Formula	Space group	System	Theory	Remark	Result
ZrHf6N7	C2/m, #12	neutral hydrogen interstitial, 42-atom supercell	TM	-	density of states within about 0.4 eV of the Fermi level 0.300 states/eV per atom
Ga4Ir2Sr3	C2/m, #12	-	optB88-vdW	-	density of states within about 0.4 eV of the Fermi level 0.592 states/eV per atom
Fe2Ge	P-62m, #189	chromium on the iron site (12-fold site), 1 in every 18 substituted	r²SCAN+rVV10	doubtful: the cells may differ in a second way, such as a distortion that only some of them made, so their differences needn't come from the stated change	density of states within about 0.4 eV of the Fermi level 0.552 states/eV per atom; spin polarisation near the Fermi level -55.40 %; net spin moment of the cell 41.72 μB; largest spin moment on one atom 2.721 μB
Mg9Si5	P63/m, #176	calcium on the magnesium site (4-fold site), 1 in every 18 substituted	HSE06	-	density of states within about 0.4 eV of the Fermi level 0.043 states/eV per atom